{"formula": "ordinary Si-Si bond close to the interface of SiO2 with Si0.5Ge0.5(001) coherently strained to Si", "case": "1.6 Å into the Si0.5Ge0.5 from interface 1, total charge 0, reaction: Si-Si + HCl → Si-Cl + H-Si", "xc": "HISS", "remark": "one path at one site in one model; not checked against measurements", "energy of the initial state relative to the neutral site alone and HCl in the gas [eV]": 0.67, "energy of the final state relative to the neutral site alone and HCl in the gas [eV]": 1.18}